Calculated properties

pristine Si(100) in the p(2×2) buckled-dimer reconstruction after an uptake of 6.8 HBr nm⁻², recoil ejection of Br from the surface, kick along the outward normal to the Br atom, which has 1 Br-Si bond to the surface and is outermost, 1.18 nm² cell at 0 K; r2SCAN (remark: Bader's method divides the host's own bonds unreliably); mean Bader charge on the bonded Si neighbors before the kick 1.83 e
M-phase (P21/c) Hf0.5Zr0.5O2 (011) film with 8 layers of metal ions and vacuum on both sides, Hf and Zr in alternate planes, with 3 HCl taken up on each face per 38 Å² cell; r²SCAN+rVV10 (remark: not checked against measurements; some molecules are loosely bound and turn easily; sensitive to the arrangement of H); average Bader charge of OH bridging 2 cations on the termination with the higher vacuum level -0.66 e; mean d(cation–OH) for OH bonded to 3 cations on the face with higher E_vac 2.29 Å; average Bader charge of OH bridging 3 cations on the termination with the higher vacuum level -0.70 e
interstitial C near the interface of Al2O3 on 4H-SiC(0001), 3.1 Å into the amorphous Al2O3 from interface 1, the Si face, (0001), of 4H-SiC against Al2O3, bonded to 1 Al + 2 O at charge +2, bonded to 4 Al at charge -4; HISS (remark: one site in one model; includes a wider rearrangement of the stack; the defect moves or rebonds away from this site; its depth differs with its charge; the same calculation in HSE06 missed its lab check); Hubbard U of the defect level, U_eff, with q = -2 as the middle charge state -0.90 eV
a-SiO2 surface at a coverage of 4.1 OH/nm², band of the bend of OH bonded to Si (the highest in wavenumber of 3 such; one mode per cell), 1.5 nm² cell; PBEsol (remark: not checked against measurements; one small patch, and a learned potential made the glass; rough, from few k-points); total in-plane IR intensity per cell (both components added) 200 km/mol
bixbyite In2O3 (space group Ia-3), Ru on In's site, on the In site with 6 O neighbours at a mean 2.18 Å, net spin 3 μB at charge +2 and 2 μB at charge +1; HSE06 (remark: such energies were too low in their lab check); vertical luminescence energy for conduction-band electron capture, initial defect charge +2 0.55 eV; vertical defect-to-conduction-band transition energy, initial charge +1 1.98 eV
θ-aluminum oxide, (Hf_Al + H_i) complex, charge 0, Cs symmetry, local vibrational mode: the highest of 3; HSE06 at r²SCAN's lattice; harmonic frequency calculated in the 100-atom host supercell with one k-point 1700 1/cm
4H-SiC (space group P63mc), Mg on Si's site next to P on Si's site, 4H polytype, charge +1, C1 symmetry; RPBE at r²SCAN's lattice; shortest P–C bond length at the defect 1.746 Å
Si2Cl6* dissociation to 2 SiCl3* on the Si termination of NiSi2(111), precovered with 15.6 Ni per nm², 1.15 nm² cell; RPBE//rev-vdW-DF2 (remark: only an estimate, as no saddle converged; further bonds break past the saddle; the top lies below the separated reactants or products); reverse reaction barrier with respect to separately adsorbed products 2.07 eV; ETS relative to the gas-phase reactant 0.42 eV
cubic diamond (carbon), Hf_C defect, charge +1, spin 1/2, about Cs symmetry, nucleus: C with 3 C at 1.46 to 1.53 Å and 1 Hf at 1.89 Å, with the most spin, mean of 2 alike; DD-PBE0 on HSE06 geometries; A_iso(¹³C) 31.7 MHz; ¹³C anisotropic hyperfine parameter b (A∥ = a + 2b) 31.9 MHz; site spin magnetisation (Voronoi-cell integration) 0.249 electrons
lone zirconium atom on a free-standing one-layer GaS membrane with one missing S atom in the top face; RPBE on r²SCAN+rVV10 geometries (remark: not checked against measurements; may not be converged; a trap on the path costs more to leave; from below, a trap on the path costs more to leave; leaving the opening costs more); through-layer migration barrier for an atom landing on the upper face, relative to its landing site 0.94 eV; ΔE‡ for upward passage through the sheet, relative to the landing site on the lower face 0.12 eV
amorphous GaZnO_x (Ga/Zn = 5/1), Ga atom (bonded to 5 O; to 4 O without the defect; 3.79 Å from the defect) at interstitial H (charge -1; as H on metal; nearest metals Ga at 1.6 Å, Ga at 2.6 Å, Ga at 2.7 Å, Ga at 2.8 Å and Zn at 2.9 Å); r2SCAN (remark: such values missed their lab check; a learned potential made the glass; usually not the lowest form at this charge; the sign means little, as η is near 1); ⁷¹Ga QCC (C_Q) -9.3 MHz; η (EFG) 0.92
amorphous InZnO_x (In/Zn = 5/1), In atom (with a share of the trapped electrons; neighbours O at 2.14, 2.18, 2.23, 2.32 and 2.45 Å; nearest metal In at 3.03 Å; 2.69 Å from the defect) at interstitial H (charge -1; as a hydroxyl; nearest metals In at 2.6 Å, In at 2.7 Å, In at 2.7 Å, In at 3.0 Å and In at 3.1 Å); LAK on r²SCAN geometries (remark: such values missed their lab check, which had only other elements; a learned potential made the glass; it may ionize in a larger cell; metals trap two of the electrons, and in HSE06 such forms are almost never as stable as charge +1; includes a lasting rearrangement of the glass); ¹¹⁵In nuclear quadrupole coupling constant (C_Q) -197 MHz; η (EFG) 0.62